{"formula": "GaN (gallium nitride)", "sg": "P63mc, No. 186", "case": "hexagonal wurtzite, uniaxial [0001] tension superimposed on a constant hydrostatic tensile preload of 2 GPa, other stresses relaxed, stress and strain zeroed after preloading", "xc": "r2SCAN", "true stress σ at a tensile strain of 13.2% [GPa]": 32.1, "true stress σ at a tensile strain of 13.8% [GPa]": 31.8, "true stress σ at a tensile strain of 14.4% [GPa]": 31.3, "true stress σ at a tensile strain of 15% [GPa]": 30.6}